First-principles data

Crystal & Symmetry & System & Method & Result \\
\hline
BaGeTeO6 & P312, trigonal & point defect La_Ba & r2SCAN with HSE06 band edges & number of unpaired electrons in the +1 charge state 0.00; number of unpaired electrons in the 0 charge state 1; number of unpaired electrons in the -1 charge state 0.00 \\
RuPSe & P21/c & I on Se's site & r2SCAN with HSE06 band edges & luminescence band width at 300 K for capture of a hole by the defect with charge 0 0.25 eV \\